compound; symmetry; system; functional; remark; result
Ti5Fe; P4/mmm; -; GGA-PBEsol; without LO-TO splitting; maximum zone-center phonon frequency (no LO-TO splitting) 312 cm^-1
H6PdPt; R-3; -1.6% biaxial strain parallel to (10-10); r²SCAN; -; "c-axis length 11.34 Å; mass density 7.628 g/cm^3; average nearest-neighbor distance 1.679 Å; min. Pd–1NN distance 1.716 Å; largest Pd–ligand distance in the first coordination shell 1.726 Å; εzz (z normal to the (10-10) plane) 1.310 %"
Cu2LaMg; Fm-3m; -; SevenNet-l3i5 (machine-learned potential); -; lowest zone-center optical phonon frequency (negative if imaginary) 48.23 cm^-1
wurtzite MgSe; -; +2% biaxial strain in (0001), no Poisson relaxation; r2SCAN+D3(BJ)-ATM; without LO-TO splitting; maximum zone-center phonon frequency (no LO-TO splitting) 284 cm^-1
AlCdN3Si; P21; -; HSE06; -; calculated E_gap 3.27 eV
ordered Mg0.75Cd0.25; Fm-3m; -; r²SCAN; without LO-TO splitting; maximum zone-center phonon frequency (no LO-TO splitting) 243 cm^-1
PdRh2Zr; P4/mmm; fixed TiRh2Pd cell; GGA-PBEsol; -; calculated E_gap 0.00 eV
YAgSeS; P3m1; +0.5% biaxial strain in the (0001) plane; CHGNet 0.3.0 (machine-learned potential); -; cell volume per atom 25.3 A^3/atom